formula	case	functional	remark	charge-state transition level (0/2−) under the CBM [eV]
interstitial O in amorphous InGaZnO4	at a site where it rests at charge 0 as a peroxide ion, with O bonded to In at 2.16 Å, In at 2.40 Å, and O bonded to Ga at 1.86 Å, In at 2.24 Å	r2SCAN	a learned potential made the glass; not checked against measurements, and a related check on crystals missed; the RPA puts such levels lower in energy; one site in one model	1.07